First-principles data

According to MS2, Ga5AlN4P2 in Cm, monoclinic has a volume of 14 Å³/atom. According to MACE-MPA-0 (machine-learned potential), Ba2HfPbO6 (barium hafnium lead oxide) in P4/mmm, tetragonal has a volume of 16 Å³/atom.